Calculated properties

When R-3m LiCoO2(0001) on P3221 SiO2(10-10) is calculated with r2SCAN+rVV10 with HSE06 band edges, the valence band lineup (LiCoO$_{2}$ measured from SiO$_{2}$) is 1.71 eV and the conduction band lineup (LiCoO$_{2}$ measured from SiO$_{2}$) is -1.90 eV.

We ran r2SCAN+rVV10 with HSE06 band edges on CuSbS$_{2}$ (001) grown on BiCuS$_{2}$ (001) and found that its valence band lineup (CuSbS$_{2}$ measured from BiCuS$_{2}$) is 0.115 eV and its conduction band lineup (CuSbS$_{2}$ measured from BiCuS$_{2}$) is 0.552 eV.

We ran r2SCAN+rVV10 with HSE06 band edges on Ho$_{2}$O$_{2}$Se (0001) grown on BeO (11$\bar{2}$0) (remark: 4f levels left out) and found that its valence band lineup (Ho$_{2}$O$_{2}$Se measured from BeO) is 2.74 eV and its conduction band lineup (Ho$_{2}$O$_{2}$Se measured from BeO) is -3.89 eV.

When P42/mnm MgH2(100) on P42/mnm TiO2(100), fit 2 is calculated with r2SCAN+rVV10 with HSE06 band edges, the valence band lineup (MgH$_{2}$ measured from TiO$_{2}$) is 0.706 eV and the conduction band lineup (MgH$_{2}$ measured from TiO$_{2}$) is 2.21 eV.

We ran r2SCAN+rVV10 with HSE06 band edges on AlP (110) grown on AlN (11$\bar{2}$0) and found that its valence band lineup (AlP measured from AlN) is 1.48 eV and its conduction band lineup (AlP measured from AlN) is -1.90 eV.

We ran r2SCAN+rVV10 with HSE06 band edges on NaF (100) grown on CaSe (100) and found that its valence band lineup (NaF measured from CaSe) is -4.90 eV and its conduction band lineup (NaF measured from CaSe) is 1.09 eV.

When LaScO$_{3}$ (001) grown on Ge (110), lattice match 2 is calculated with r2SCAN+rVV10 with HSE06 band edges, the valence band lineup (LaScO$_{3}$ measured from Ge) is -3.87 eV and the conduction band lineup (LaScO$_{3}$ measured from Ge) is 1.30 eV.

We ran r2SCAN+rVV10 with HSE06 band edges on cubic CdS (110) grown on GaSb (110) and found that its valence band lineup (CdS measured from GaSb) is -1.93 eV and its conduction band lineup (CdS measured from GaSb) is -0.434 eV.

When P-3m1 TiS2(0001) on Fm-3m CaSe(100) is calculated with r2SCAN+rVV10 with HSE06 band edges, the valence band lineup (TiS$_{2}$ measured from CaSe) is -0.255 eV and the conduction band lineup (TiS$_{2}$ measured from CaSe) is -2.49 eV.

When RuAl$_{2}$ (001) grown on LiC (112), lattice match 2 is calculated with r2SCAN+rVV10 with HSE06 band edges, the valence band lineup (RuAl$_{2}$ measured from LiC) is 3.59 eV and the conduction band lineup (RuAl$_{2}$ measured from LiC) is -0.459 eV.

When F-43m BeTe(100) on P42/mnm MgF2(100) is calculated with r2SCAN+rVV10 with HSE06 band edges, the valence band lineup (BeTe measured from MgF$_{2}$) is 7.25 eV and the conduction band lineup (BeTe measured from MgF$_{2}$) is 4.53e-05 eV.

We ran r2SCAN+rVV10 with HSE06 band edges on CaCN$_{2}$ (01$\bar{1}$2) grown on Ag$_{4}$SiO$_{4}$ (111) and found that its valence band lineup (CaCN$_{2}$ measured from Ag$_{4}$SiO$_{4}$) is 0.620 eV and its conduction band lineup (CaCN$_{2}$ measured from Ag$_{4}$SiO$_{4}$) is 3.68 eV.

When MgO (100) grown on CdZnTe$_{2}$ (100) [zincblende (110)], lattice match 2 is calculated with r2SCAN+rVV10 with HSE06 band edges, the valence band lineup (MgO measured from CdZnTe$_{2}$) is -1.05 eV and the conduction band lineup (MgO measured from CdZnTe$_{2}$) is 4.11 eV.

We ran r2SCAN+rVV10 with HSE06 band edges on Ca$_{4}$As$_{2}$O (001) grown on GeS (100) and found that its valence band lineup (Ca$_{4}$As$_{2}$O measured from GeS) is 0.363 eV and its conduction band lineup (Ca$_{4}$As$_{2}$O measured from GeS) is 0.534 eV.

We ran r2SCAN+rVV10 with HSE06 band edges on Pm-3m KTaO3(110) on Fd-3m Ge(110) and found that its valence band lineup (KTaO$_{3}$ measured from Ge) is -3.83 eV and its conduction band lineup (KTaO$_{3}$ measured from Ge) is -1.08 eV.

When SiO$_{2}$ (100) (P4$_{1}$2$_{1}$2) grown on Sc$_{2}$O$_{3}$ (110) is calculated with r2SCAN+rVV10 with HSE06 band edges, the valence band lineup (SiO$_{2}$ measured from Sc$_{2}$O$_{3}$) is -0.887 eV and the conduction band lineup (SiO$_{2}$ measured from Sc$_{2}$O$_{3}$) is 0.983 eV.